| formula | space group | case | method | remark | E_b(solute–vacancy), with E_b > 0 for attraction [eV] |
|---|---|---|---|---|---|
| IrSi | Pnma | Sb migration by the vacancy mechanism, on Si's site, paired with a vacancy of Si, axes b < a < c | RPBE on r2SCAN geometries | not checked against measurements | 0.45 |
| Nb2N | P-31m | Ga migration by the vacancy mechanism, on Nb's site, paired with a vacancy of Nb | optB86b-vdW on r2SCAN geometries | not checked against measurements | 0.43 |